Formula; Symmetry; Functional; Color coordinate L*; CIELAB a*; b* (CIELAB color); CIELAB chroma C*
orthorhombic Al4Ni2Ca; Pnma, #62; DFT (r2SCAN); 76; 9; 4; 9
tetragonal ZnAuPd6; P4/mmm, #123; DFT (r2SCAN); 83; 1; 2; 3